First-principles data

Li₂SrAg₂P₂ (space group R3̄m) by r²SCAN -> mean density of states in a window of roughly ±0.2 eV centred on E_F 0.053 states/eV per atom